{"compound": "BaSrCuSi2O7", "space_group": "P21", "method": "HSE06", "mean interatomic distance between barium and its 8 nearest neighbouring atoms [angstrom]": 2.812, "mean interatomic distance between strontium and its 8 nearest neighbouring atoms [angstrom]": 2.690}
{"compound": "Cu2Sr3BaSi4O14", "space_group": "Cm", "method": "HSE06", "mean interatomic distance between barium and its 8 nearest neighbouring atoms [angstrom]": 2.805, "mean interatomic distance between strontium and its 8 nearest neighbouring atoms [angstrom]": 2.691}
{"compound": "Sn2CaBa3Sb4", "space_group": "C2", "method": "PBEsol", "mean interatomic distance between barium and its 8 nearest neighbouring atoms [angstrom]": 3.555, "mean interatomic distance between calcium and its 8 nearest neighbouring atoms [angstrom]": 3.473}
{"compound": "Ni2Sr3BaH8", "space_group": "Amm2", "method": "HSE06", "mean interatomic distance between barium and its 8 nearest neighbouring atoms [angstrom]": 2.654}